formula  symmetry  case  theory  minimum principal value of the onsite force-constant tensor Φii of the manganese atom [eV/Å²]  Mn self-force constant in the principal direction of intermediate stiffness [eV/Å²]  on-site force constant of Mn along the stiffest direction [eV/Å²]
rutile SnO2  P42/mnm  Mn on Sn's site, neutral, 3 unpaired electrons  DFT (PBEsol)  17.7  19.6  26.8